Calculated properties

wurtzite BN was studied in GFN1-xTB (tight binding), where its bulk modulus equals 388 GPa. Measurements on it find a bulk modulus of 410 GPa (wurtzite).

Within PET-MAD-S 1.6 (machine-learned potential), HfC [P6₃/mmc, #194] (wurtzite starting geometry) is found to have a bulk modulus of 171 GPa. Measurements on HfC (Fm-3m) find a bulk modulus of 241 GPa (298 K).

Mo₂O₅ [Cmmm, #65] was studied in DFT-LDA, where its bulk modulus equals 247 GPa.

Within r2SCAN meta-GGA, TiSiC2 [P3m1] is found to have a bulk modulus of 192 GPa.

hexagonal InGaO₃ [P6₃/mmc, #194] was studied in DFT (PBEsol), where its bulk modulus equals 186 GPa.

Within PET-MAD-S 1.6 (machine-learned potential), SrSbBr [Fdd2, #43] is found to have a bulk modulus of 28 GPa.

In₃GaSb₄ [P-43m, #215] was studied in r2SCAN+rVV10, where its bulk modulus equals 47 GPa.

Sr₂NbTiO₆ [I4/m, #87] was studied in DFT (PBEsol), where its bulk modulus equals 179 GPa.